Formula	Space group	System	Theory	Remark	Largest lasting moment of a d shell in the paramagnet [μB]	Largest instantaneous moment of a d shell [μB]
Co2Ni2InSb	#187	neutral In vacancy (V(In)), periodic cell with 36 atoms	PBEsol+DMFT	not the ground state	0.926	1.600
Ni5GeS2	#139	-	PBEsol+DMFT	-	0.099	1.036